| formula | space group | case | theory | mean interatomic distance between molybdenum and its 8 nearest neighbouring atoms [Å] |
|---|---|---|---|---|
| CrMo | Cmme, orthorhombic | superlattice period 2 + 2 | DFT (PBEsol) | 2.638 |